Simulation summary

## intermetallic NbIr$_2$Co (P4/mmm, No. 123)
HSEsol results
remark: doubtful: it includes the strain energy of another functional's geometry
total energy with respect to the Cmcm structure: -5.66 meV per atom

## intermetallic TiCoCu (P4/nmm, No. 129)
RPA@PBEsol results
remark: doubtful: it includes the strain energy of another functional's geometry
total energy with respect to the Cmcm structure: 62.03 meV per atom